Formula & System & Theory & Remark & Quadrupole coupling C_Q of ⁶⁷Zn [MHz] \\
\hline
amorphous Ga-Zn-O with Ga:Zn = 1:5 & Zn atom (bonded to 5 O; 3.54 Å from the defect) at interstitial H (charge +1; as a hydroxyl; nearest metals Zn at 2.4 Å, Zn at 2.5 Å, Zn at 2.5 Å, Zn at 2.6 Å and Zn at 2.8 Å) & HSE06 on r²SCAN geometries & such values missed their lab check; a learned potential made the glass; includes a lasting rearrangement of the glass; the sign means little, as η is near 1 & -14.8 \\